## free-standing 2H-WSe$_2$ monolayer with an adsorbed Na atom
dielectric-dependent range-separated hybrid r2SCAN results
remark: a charge is only barely stable
most stable charge with Fermi level in mid gap: 1 e
highest stable charge: 1 e
lowest stable charge: -1 e

## OH on S's site in free-standing monolayer 1T-HfS2
dielectric-dependent range-separated hybrid r2SCAN results
most stable charge with Fermi level in mid gap: 1 e
highest stable charge: 1 e
lowest stable charge: -1 e

## an adatom of H on free-standing monolayer 1T-SnS2
rev-vdW-DF2 results
most stable charge with Fermi level in mid gap: 1 e

## a vacancy of S beside a vacancy of S in the same plane in free-standing monolayer GaS
dielectric-dependent range-separated hybrid r2SCAN results
most stable charge with Fermi level in mid gap: 0.00 e
highest stable charge: 2 e
lowest stable charge: -2 e